According to HSE06, a defect pair of the Ga vacancy and a substitutional Ca impurity at the Ga site in wurtzite GaN (remark: Ca_Ga–v_Ga(+2) can rearrange into a lower defect; the host may rearrange around Ca_Ga–v_Ga(+2); Ca_Ga–v_Ga can rearrange into a lower defect) has a binding energy Eb for Fermi energy at the valence band edge (positive if bound) of 2.64 eV.
According to PBE0, a defect pair of the O vacancy and a substitutional Al impurity at the Si site in tetragonal ZrSiO4 [No. 141] has a binding energy Eb for Al_Si (q = 0) + V_O (q = +2) -> (Al_Si–V_O) (q = +2) (positive if bound) of 1.05 eV, a binding energy Eb for Al_Si (q = -1) + V_O (q = +2) -> (Al_Si–V_O) (q = +1) (positive if bound) of 1.07 eV, a binding energy Eb for Al_Si (q = -1) + V_O (q = +1) -> (Al_Si–V_O) (q = 0) (positive if bound) of 0.84 eV, a binding energy Eb for Al_Si (q = -1) + V_O (q = 0) -> (Al_Si–V_O) (q = -1) (positive if bound) of -0.18 eV and a binding energy Eb for Al_Si (q = -1) + V_O (q = -1) -> (Al_Si–V_O) (q = -2) (positive if bound) of -0.57 eV.
At the r2SCAN level, F on O's site next to Nb on Zr's site in monoclinic ZrO2 [P21/c] shows a binding energy Eb for F_O (q = +1) + Nb_Zr (q = +1) -> (F_O–Nb_Zr) (q = +2) (positive if bound) of -0.29 eV, a binding energy Eb for F_O (q = +1) + Nb_Zr (q = 0) -> (F_O–Nb_Zr) (q = +1) (positive if bound) of 0.00 eV and a binding energy Eb for F_O (q = +1) + Nb_Zr (q = -1) -> (F_O–Nb_Zr) (q = 0) (positive if bound) of 0.33 eV.
According to HSE06, a defect pair of N at an interstitial site and a substitutional Si impurity at the Hf site in monoclinic HfO2 [No. 14] (remark: the host may rearrange around Si_Hf–N_i(-3); some electrons of Si_Hf(-2) may be the host's own; N_i(-3) can rearrange into a lower defect; the host may rearrange around N_i(-3); N_i can rearrange into a lower defect) has a binding energy Eb for Fermi energy at the conduction band edge (positive if bound) of -0.01 eV.
According to HSE06, a defect pair of a substitutional P impurity at the Si site and a substitutional Hf impurity at the Si site in beta-Si3N4 [No. 176] has a binding energy Eb for Fermi energy at the valence band edge (positive if bound) of 0.26 eV, a binding energy Eb for Fermi energy at mid-gap (positive if bound) of 0.26 eV and a binding energy Eb for neutral pair from neutral constituents (positive if bound) of 1.02 eV.
According to PBE0, Ga on Al's site next to interstitial H in wurtzite AlN [P63mc] has a binding energy Eb for Ga_Al (q = 0) + H_i (q = +1) -> (Ga_Al–H_i) (q = +1) (positive if bound) of 0.00 eV and a binding energy Eb for Ga_Al (q = 0) + H_i (q = -1) -> (Ga_Al–H_i) (q = -1) (positive if bound) of 0.04 eV.
At the PBE0 level, a defect pair of the O vacancy and a substitutional Mg impurity at the Si site in α-quartz SiO2 shows a binding energy Eb for Mg_Si (q = -1) + V_O (q = +2) -> (Mg_Si–V_O) (q = +1) (positive if bound) of 4.18 eV, a binding energy Eb for Mg_Si (q = -1) + V_O (q = 0) -> (Mg_Si–V_O) (q = -1) (positive if bound) of 2.83 eV and a binding energy Eb for Mg_Si (q = -2) + V_O (q = 0) -> (Mg_Si–V_O) (q = -2) (positive if bound) of 0.57 eV.
According to PBE0, Hf on In's site next to Zr on In's site in bixbyite In2O3 [Ia-3] has a binding energy Eb for Hf_In (q = +1) + Zr_In (q = +1) -> (Hf_In–Zr_In) (q = +2) (positive if bound) of -0.28 eV.
According to r2SCAN, a defect pair of a substitutional Sb dopant and a substitutional C dopant in diamond cubic Si [No. 227] has a binding energy Eb for C_Si (q = 0) + Sb_Si (q = +1) -> (C_Si–Sb_Si) (q = +1) (positive if bound) of -0.08 eV.
According to HSE06, a defect pair of a substitutional Sc impurity at the Hf site and a substitutional La impurity at the Hf site in monoclinic ZrHfO4 [No. 7] (modeled as an ordered alloy) (remark: the host may rearrange around La_Hf–Sc_Hf(+2); the host may rearrange around La_Hf(+2); the host may rearrange around Sc_Hf(+1)) has a binding energy Eb for Fermi level at the host's own trapped hole's level (positive if bound) of 0.90 eV.
According to HSE06, a defect pair of the C vacancy and a substitutional N impurity at the C site in 4H-SiC has a binding energy Eb for N_C (q = +1) + V_C (q = +2) -> (N_C–V_C) (q = +3) (positive if bound) of -0.87 eV, a binding energy Eb for N_C (q = +1) + V_C (q = +1) -> (N_C–V_C) (q = +2) (positive if bound) of -0.34 eV, a binding energy Eb for N_C (q = +1) + V_C (q = 0) -> (N_C–V_C) (q = +1) (positive if bound) of 0.15 eV, a binding energy Eb for N_C (q = +1) + V_C (q = -1) -> (N_C–V_C) (q = 0) (positive if bound) of 1.13 eV and a binding energy Eb for N_C (q = +1) + V_C (q = -2) -> (N_C–V_C) (q = -1) (positive if bound) of 1.76 eV.
According to r2SCAN, B on Si's site next to C on Si's site in zinc-blende SiGe [F-43m] (an ordered alloy) (remark: B_Si–C_Si(-1) can rearrange into a lower defect; B_Si(-1) can rearrange into a lower defect; C_Si(0) can rearrange into a lower defect) has a binding energy Eb for B_Si (q = -1) + C_Si (q = 0) -> (B_Si–C_Si) (q = -1) (positive if bound) of -0.11 eV.
According to HSE06, P on S's site next to Se on S's site in 2H-MoS2 [P63/mmc] (remark: P_S–Se_S(-1) has its parts in two layers) has a binding energy Eb for P_S (q = -1) + Se_S (q = 0) -> (P_S–Se_S) (q = -1) (positive if bound) of 0.03 eV.
At the r2SCAN level, a defect pair of the Cd vacancy and a substitutional I impurity at the Te site in zinc-blende CdTe shows a binding energy Eb for I_Te (q = +1) + V_Cd (q = -2) -> (I_Te–V_Cd) (q = -1) (positive if bound) of 0.92 eV.
At the PBE0 level, a defect pair of a substitutional W impurity at the In site and antisite Ga on the Zn sublattice in monoclinic ZnGaInO4 [No. 10] (modeled as an ordered alloy) (remark: Ga_Zn–W_In(+4) may not be converged; W_In(+3) may not be converged) shows a binding energy Eb for Ga_Zn (q = +1) + W_In (q = +3) -> (Ga_Zn–W_In) (q = +4) (positive if bound) of -0.73 eV.
According to HSE06, a defect pair of a substitutional Si impurity at the Ga site and a substitutional Si impurity at the Ga site in β-Ga2O3 has a binding energy Eb for Si_Ga (q = +1) + Si_Ga (q = +1) -> (Si_Ga–Si_Ga) (q = +2) (positive if bound) of -0.30 eV.